First-principles data

V2MoAu (space group P4/nmm) | DFT (PBEsol) (remark: without LO-TO splitting) | highest optical phonon frequency at Γ 298 cm⁻¹
ordered Cu2HgSi0.5Ge0.5S4 (space group No. 6), +1% uniaxial strain along [100], other dimensions held | hybrid DFT (HSE06) (remark: without LO-TO splitting) | highest optical phonon frequency at Γ 511 cm⁻¹
In5GaAs3PSb2 (space group No. 1), -1.2% biaxial strain in the (010) plane | DFT (PBEsol) (remark: without LO-TO splitting) | highest optical phonon frequency at Γ 307 cm⁻¹
CsOsF6 (space group No. 166), +2.4% shear strain between [1-100] and [11-20] | DFT (r2SCAN) (remark: without LO-TO splitting) | highest optical phonon frequency at Γ 677 cm⁻¹
Sr2BiSbO6 (space group No. 148), at 4 GPa | DFT (PBEsol) (remark: without LO-TO splitting) | highest optical phonon frequency at Γ 682 cm⁻¹
CuAl (space group No. 123) | DFT (r2SCAN) (remark: without LO-TO splitting) | highest optical phonon frequency at Γ 269 cm⁻¹
RuCo2Ag (space group No. 156) | DFT (PBEsol) (remark: without LO-TO splitting) | highest optical phonon frequency at Γ 313 cm⁻¹
HfRuCoSi (space group No. 216) | HSEsol (remark: without LO-TO splitting) | highest optical phonon frequency at Γ 255 cm⁻¹
MgScCu2 (space group No. 194) | DFT (PBEsol) (remark: without LO-TO splitting) | highest optical phonon frequency at Γ 304 cm⁻¹
ordered Sn0.25Ge0.5Si0.25S2 (space group No. 81) | DFT (r2SCAN) (remark: without LO-TO splitting) | highest optical phonon frequency at Γ 531 cm⁻¹
Ti6N (space group No. 162), +0.5% biaxial strain in the (0001) plane | DFT (r2SCAN) (remark: without LO-TO splitting) | highest optical phonon frequency at Γ 549 cm⁻¹
GaI (space group No. 12) | r2SCAN+D3(BJ) (remark: without LO-TO splitting) | highest optical phonon frequency at Γ 331 cm⁻¹